Computed values

Task: estimate the TASK result for C24H16 in P21, no. 4 (at 8 GPa).
Answer: electron effective mass 1.14 m_0

Q: What does SCAN give for GaVO4 in I41/a, no. 88?
A: The calculated min. direct gap is 2.851 eV.